DFT results

compound & space group & method & remark & result \\
\hline
HfPd2CoSi4 & Pm & PET-OMat-S (machine-learned potential) & doubtful: it relaxed to a cell whose proportions differ from the given one's by over 8% & lowest zone-center optical phonon frequency (negative if imaginary) 80.44 cm⁻¹ \\
In1 Se3 Y1 & R3m & rev-vdW-DF2 & - & lowest zone-center optical phonon frequency (negative if imaginary) 28.16 cm⁻¹ \\
Al1 As2 N2 Sb3 & P3m1 & MACE-MPA-0 (machine-learned potential) & - & lowest zone-center optical phonon frequency (negative if imaginary) 17.31 cm⁻¹ \\
Ge1 Mn4 Os1 & Cmmm & MACE-MPA-0 (machine-learned potential) & - & lowest zone-center optical phonon frequency (negative if imaginary) 81.60 cm⁻¹ \\
Mg2 Nb2 O7 & C2/m & MACE-MPA-0 (machine-learned potential) & - & lowest zone-center optical phonon frequency (negative if imaginary) 44.41 cm⁻¹ \\
RuCuAl2 & P4/mmm & WC & - & lowest zone-center optical phonon frequency (negative if imaginary) 146.3 cm⁻¹ \\
Ir4N & Pm-3m & LDA & - & lowest zone-center optical phonon frequency (negative if imaginary) -314.8 cm⁻¹ \\
C1 Cr1 N4 Nb4 & I4mm & SevenNet-l3i5 (machine-learned potential) & - & lowest zone-center optical phonon frequency (negative if imaginary) -170.5 cm⁻¹ \\
Au1 Pb1 Y1 & P63/mmc & HSE & - & lowest zone-center optical phonon frequency (negative if imaginary) -102.1 cm⁻¹ \\
I4 Li2 Mg1 & Cmmm & GGA-PBEsol & - & lowest zone-center optical phonon frequency (negative if imaginary) 52.39 cm⁻¹ \\
Be1 Mg3 Se1 Te3 & Amm2 & GGA-PBEsol & - & lowest zone-center optical phonon frequency (negative if imaginary) 42.01 cm⁻¹; one-third of the trace of the high-frequency dielectric tensor 5.878; directionally averaged long-wavelength refractive index 2.424 \\
ordered Hg0.8Zn0.2Se0.2Te0.8 & I-4m2 & Stillinger-Weber (force field) & - & lowest zone-center optical phonon frequency (negative if imaginary) 30.24 cm⁻¹ \\
Ba2 O5 Tl2 & Ima2 & MACE-MPA-0 (machine-learned potential) & - & lowest zone-center optical phonon frequency (negative if imaginary) 54.70 cm⁻¹ \\
Mg2GeO4 & I-42d & r²SCAN & - & lowest zone-center optical phonon frequency (negative if imaginary) 111.4 cm⁻¹ \\
Al4 C1 I6 O1 & R3m & rVV10 & - & lowest zone-center optical phonon frequency (negative if imaginary) -91.63 cm⁻¹ \\
F8 Ge1 Pb2 & C2/m & PET-MAD-S 1.6 (machine-learned potential) & - & lowest zone-center optical phonon frequency (negative if imaginary) 61.62 cm⁻¹ \\
Al4 Co1 Ni1 Ru2 & P4mm & GGA-PBEsol & - & lowest zone-center optical phonon frequency (negative if imaginary) 112.8 cm⁻¹ \\
Cu6 Ni1 & C2/m & MACE-MPA-0 (machine-learned potential) & - & lowest zone-center optical phonon frequency (negative if imaginary) 104.5 cm⁻¹ \\
Y2TiN3 & Cmmm & MACE-MPA-0 (machine-learned potential) & - & lowest zone-center optical phonon frequency (negative if imaginary) -236.1 cm⁻¹ \\
C16H28N2S2Zn & C2 & rVV10 & - & lowest zone-center optical phonon frequency (negative if imaginary) 14.67 cm⁻¹ \\
Ag1 Sc1 Si2 & P4/nmm & PET-OMat-S (machine-learned potential) & - & lowest zone-center optical phonon frequency (negative if imaginary) 41.28 cm⁻¹ \\
Ag2 Al1 Bi1 Se4 & C2/m & PET-OMat-S (machine-learned potential) & - & lowest zone-center optical phonon frequency (negative if imaginary) 49.74 cm⁻¹ \\
Ga1 O2 S1 Sb1 & P4mm & LDA & - & lowest zone-center optical phonon frequency (negative if imaginary) 100.6 cm⁻¹ \\
Au6 La2 Tl1 & P-3m1 & GGA-PBEsol & - & lowest zone-center optical phonon frequency (negative if imaginary) 17.32 cm⁻¹ \\